Calculated properties

As substituting for Ge (As_Ge) (9-fold site) in NiCo2Ge2 [Pmma] (1 in 12) was studied in HSEsol, where its density of states N(E) averaged over approximately E_F ± 0.4 eV equals 0.377 states/eV per atom.
Neutral antisite Ta on the Mo sublattice (Ta_Mo) (next to 8 Mo) in Ta3Mo5 [P4/mmm] (32-atom cell, Ta-rich) was studied in HSE06 (remark: doubtful: it includes the strain energy of another functional's geometry), where its formation energy equals -0.52 eV.